Compound & Space group & Functional & Result & measured \\
\hline
NiMnO3 & Pnna & r²SCAN+U & maximum local moment m_max 2.64 μB; magnetisation μ0M 0.00 T; energy of the lowest non-ferromagnetic order relative to the ferromagnetic state -49 meV per magnetic atom & NiMnO3 (R-3): ordered moment = 2.2 μB (for Mn, neutron diffraction); NiMnO3 (ilmenite, R-3): saturation magnetisation = 0.126 T (298 K) \\
Mn3Ni24Ge5 & R-3m & DFT (r2SCAN) & incompressibility 203 GPa & - \\
FePdSbO5 & P21/c & r²SCAN+U+rVV10 & calculated direct band gap 1.01 eV & - \\
Fe3InO6 & Pc & hybrid DFT (HSE06) & average volume per atom 10.7 Å³/atom & - \\
TiSe2 & R-3m & r²SCAN+rVV10 & magnetic moment 0.00 μB/atom & - \\
MnHfF6 & Fm-3m & DFT (r2SCAN) & average volume per atom 17.3 Å³/atom & - \\
Th2HfZr3Se6S6 & P1 & r²SCAN+rVV10 & calculated difference between the minimum direct gap and the fundamental band gap of the freestanding monolayer 0.09 eV; IP of the freestanding monolayer 6.38 eV; ΔE_vac across an isolated layer 0.04 eV; calculated ΔEg (free-standing 1L − bulk) 0.21 eV; net sheet magnetisation of a free-standing layer 0 μB per nm² & - \\
Cu2VS2 & C2/m & r²SCAN+rVV10 & maximum local moment m_max 1.65 μB; magnetisation μ0M 0.00 T; absolute spin polarisation at the Fermi level 0.00 %; energy of the lowest non-ferromagnetic order relative to the ferromagnetic state -114 meV per magnetic atom & - \\